Computed values

HISS predicts that one added water molecule (whole or as two hydroxyls) in amorphous In-Zn oxide (In:Zn = 5:1) (at a site beside a void where it rests at charge 0 as two hydroxyls, with O bonded to In at 2.14 Å, In at 2.16 Å, and O bonded to In at 2.29 Å, In at 2.29 Å, In at 2.34 Å) (remark: a learned potential made the glass; not checked against measurements, and a related check on crystals missed; one site in one model; includes a lasting rearrangement of the glass) has an energy of two hydroxyls relative to the intact molecule of -1.30 eV. HSE06 on r2SCAN geometries predicts that an O atom (neighbours Zn at 1.96 Å (which has 4 O), In at 2.15 Å (5 O), In at 2.16 Å (5 O), Zn at 2.36 Å (6 O); H at 2.26 Å; 2.26 Å from the defect) at interstitial H (charge 0; as H on metal; nearest metals Zn at 1.7 Å, Zn at 1.8 Å, In at 2.4 Å, Zn at 2.5 Å and In at 3.2 Å) in a-InGaZnO₄ (remark: a learned potential made the glass; this form is never the stable one in HSE06) has a ¹⁷O isotropic hfcc of -32.0 MHz, a ¹⁷O hyperfine tensor eigenvalue closest to zero of 0.0 MHz, a ¹⁷O hyperfine tensor eigenvalue of second-largest magnitude of 0.0 MHz and a ¹⁷O HFC tensor principal value of greatest magnitude of -97.0 MHz. r2SCAN on r2SCAN+rVV10 geometries gives a surface O atom (bonded to H and 2 Al, and to Al of the adsorbate; donating 2 H bonds to O; 0.2 Å above the adsorbate-free surface's top heavy atom) beside intact adsorbed AlEt3 on hydroxyl-terminated α-Al₂O₃(0001) at a bridging OH coverage of 15.3 nm⁻² (adsorbed at a surface density of 0.73 × 10¹⁴ per cm²) a Bader charge on O in the ground state of -1.57 e and a Bader atomic charge q(O) in the core-hole final state, hole charge counted of -1.15 e. optB88-vdW//r2SCAN+rVV10 predicts that the reaction O-H* + GeCl4 → O-GeCl3* + HCl on methylated amorphous SiO₂ with 2.8 × 10¹⁴ Si-CH₃/cm² and 1.4 × 10¹⁴ OH/cm² (SiOCH model) (1.45 nm² supercell) (remark: r2SCAN+rVV10 missed its lab check on barriers; one patch of a glass that a learned potential made; the slab may have a lower form) has an activation energy from the adsorbed state of 1.08 eV and a ΔETS (vs. separated reactants) of 0.46 eV.